Calculated properties

TPSS gives Hf3Ti3C4 (space group P3m1) a density of states within about 0.2 eV of the Fermi level of 0.395 states/eV per atom.
LDA gives Co₃Mn₅ (space group Im3̄m) (remark: doubtful) a density of states within about 0.2 eV of the Fermi level of 1.020 states/eV per atom, a spin polarisation near the Fermi level of 62.24 % and a largest spin moment on one atom of 2.470 μB.
PBEsol predicts that Hf2VWSi4 (space group Pmmm) has a density of states within about 0.2 eV of the Fermi level of 0.717 states/eV per atom.
PBE predicts that N₂Se₂VW (space group P4/mmm) ((001)-plane biaxial strain: +3%, cell clamped out of plane) (remark: doubtful: the average over energy may be far from the value at the Fermi level itself, and can even change the other way) has a density of states within about 0.2 eV of the Fermi level of 0.585 states/eV per atom and a spin polarisation near the Fermi level of 16.64 %.